| crystal | space group | case | functional | result |
|---|---|---|---|---|
| KAuF4 | I4/mcm, tetragonal | O_F defect, substituted fraction x = 1/16 | GGA-PBE | lattice constant a 6.236 Å; lattice constant c 11.48 Å; mean distance from the doped site to its nearest neighbour 1.896 Å; change in volume per atom 0.398 % |
| FeB-type HfSi | - | (100) surface, film thickness 10.2 Å | r²SCAN | mean distance to the nearest neighbour 2.545 Å; distance between the film's outermost nuclei 8.638 Å; shortest distance between two atoms 2.423 Å |